Computed values

## YGe₃ [Cmcm, No. 63], (001)-oriented surface, 7.8 Å thick layer
r2SCAN results
work function Φ: 4.20 eV